Computed values

| Compound | Symmetry | Functional | Remark | Density of states within about 0.4 eV of the Fermi level [states/eV per atom] |
|---|---|---|---|---|
| Cu₂YbLiP₂ | P3̄m1 | r2SCAN meta-GGA | doubtful | 1.871 |